DFT results

## oxygen vacancy in a TaN(001)/a-HfO2/TaN(001) electrode stack, 3.8 Å from the electrode's outer plane at interface 1, in the amorphous HfO2, at a site bonded to 3 Hf, 8.0×10¹³ per cm²
LAK results
remark: one site in one model
change in the electrode's Bader electron count caused by the defect: 0.01

## interstitial O in a stack of monoclinic HfO2(010) between W(110) electrodes with 5.6 more O per nm², 1.5 Å from the electrode's outer plane at interface 1, 9.4×10¹³ per cm²
r2SCAN results
remark: one site in one model
change in the electrode's Bader electron count caused by the defect: -1.01
minimum bond length at the O atom (O–Hf bond): 2 angstrom
Bader partial charge of O: -1.22 e

## interstitial O in a stack of amorphous HfO2 between Ru(0001) electrodes, 2.2 Å from the electrode's outer plane at interface 1, 10.5×10¹³ per cm²
r2SCAN results
remark: one site in one model
change in the electrode's Bader electron count caused by the defect: -0.93
minimum bond length at the O atom (O–Hf bond): 2.04 angstrom
Bader partial charge of O: -1.30 e

## interstitial H in a stack of orthorhombic Hf0.5Zr0.5O2 between TiN(111) electrodes, 1.8 Å from the electrode's outer plane at interface 1, 6.3×10¹³ per cm²
LAK results
remark: one site in one model
change in the electrode's Bader electron count caused by the defect: 0.16
Bader partial charge of H: -0.71 e

## Mo on Al's site in a stack of amorphous Al2O3 between Mo(110) electrodes with 6.2 more O per nm², 1.9 Å from the electrode's outer plane at interface 1, at a site bonded to 5 O, 8.9×10¹³ per cm²
LAK results
remark: one site in one model; includes another atom's leaving its site
change in the electrode's Bader electron count caused by the defect: -0.32
Bader partial charge of Mo: 1.28 e

## extra H atom at an interstitial site in a stack of amorphous HfO2 between Ti3AlC(001) electrodes, 9.2 Å from the electrode's outer plane at interface 1, in the amorphous HfO2, 7.2×10¹³ per cm²
r2SCAN results
remark: one site in one model
change in the electrode's Bader electron count caused by the defect: -0.11
Bader partial charge of H: -0.59 e
minimum bond length at the H atom (H–Hf bond): 2.02 angstrom

## Nb on Hf's site in a stack of monoclinic HfO2(010) between TiN(001) electrodes, 3.1 Å from the electrode's outer plane at interface 1, in the monoclinic HfO2, at a site bonded to 7 O, 9.4×10¹³ per cm²
PBEsol results
remark: one site in one model; includes another atom's leaving its site
change in the electrode's Bader electron count caused by the defect: 0.00
Bader partial charge of Nb: 2.43 e

## interstitial O in a stack of monoclinic HfO2(010) between Pt(111) electrodes, 1.9 Å from the electrode's outer plane at interface 2, 9.4×10¹³ per cm²
LAK results
remark: one site in one model; run without spin
change in the electrode's Bader electron count caused by the defect: -0.92
Bader partial charge of O: -1.17 e

## substitutional Y_Si in the a-SiO2-based stack between Mo(110) electrodes, O excess 1.8 nm⁻², 3.9 Å from the electrode's outer plane at interface 1, in the amorphous SiO2, at a site bonded to 4 O, 8.9×10¹³ per cm²
PBEsol results
remark: one site in one model; the defect moves or rebonds away from this site
change in the electrode's Bader electron count caused by the defect: -0.39
Bader partial charge of Y: 2.19 e

## Si on Hf's site in a stack of monoclinic HfO2(010) between Mo(110) electrodes with 5.6 more O per nm², 3.1 Å from the electrode's outer plane at interface 1, in the monoclinic HfO2, at a site bonded to 7 O, 9.4×10¹³ per cm²
r2SCAN results
remark: one site in one model; includes another atom's leaving its site
change in the electrode's Bader electron count caused by the defect: -0.10
minimum bond length at the Si atom (Si–O bond): 1.65 angstrom
Bader partial charge of Si: 3.29 e

## Mg_Zr in a stack of (010)-oriented m-ZrO2 between (001)-oriented TiN electrodes with an O excess of 5.5 nm⁻², 3.2 Å from the electrode's outer plane at interface 1, in the monoclinic ZrO2, at a site bonded to 7 O, 9.2×10¹³ per cm²
PBEsol results
remark: one site in one model
change in the electrode's Bader electron count caused by the defect: -0.82
Bader partial charge of Mg: 1.74 e

## N on O's site in a stack of amorphous Al2O3 between Ru(0001) electrodes, 1.4 Å from the electrode's outer plane at interface 1, at a site bonded to 2 Al + 1 Ru, 10.5×10¹³ per cm²
PBEsol results
remark: one site in one model; the defect moves or rebonds away from this site
change in the electrode's Bader electron count caused by the defect: 0.22
Bader partial charge of N: -1.21 e

## Al on Zr's site in a stack of orthorhombic Hf0.5Zr0.5O2 between W(001) electrodes with 6.0 more O per nm², 3.1 Å from the electrode's outer plane at interface 1, in the orthorhombic Hf0.5Zr0.5O2, at a site bonded to 7 O, 7.5×10¹³ per cm²
r2SCAN results
remark: one site in one model
change in the electrode's Bader electron count caused by the defect: -0.36
minimum bond length at the Al atom (Al–O bond): 1.81 angstrom
Bader partial charge of Al: 2.58 e